DFT results

At the DFT (r2SCAN) level, Mg3PtAu2 (P4/mmm) shows a T_c using a Morel–Anderson pseudopotential μ* of 0.10 of 0.00 K and a T_c using a Morel–Anderson pseudopotential μ* of 0.16 of 0.00 K.
According to DFT (r2SCAN), α-thorium has a T_c using a Morel–Anderson pseudopotential μ* of 0.10 of 2.4 K and a T_c using a Morel–Anderson pseudopotential μ* of 0.16 of 1.1 K.